α-quartz silicon dioxide in P3221, No. 154, oxygen interstitial paired with a hydrogen interstitial, charge 0, spin 1/2, about C1 symmetry, nucleus: O with 2 Si at 1.64 to 1.68 Å, 2.08 Å from the atom with the most spin; HSE06; net p spin on the atom (in its PAW sphere): 0.218 electrons